Simulation summary

formula; case; method; remark; reaction energy of the ligand's uptake [eV]
HfF4(100); reaction Hf* + F* + CH3SH(g) → Hf(SCH3)* + HF(g) at a top Hf atom (originally bonded to 6 F), 1.52 nm² cell; RPBE//r2SCAN+rVV10; not checked against measurements; 0.88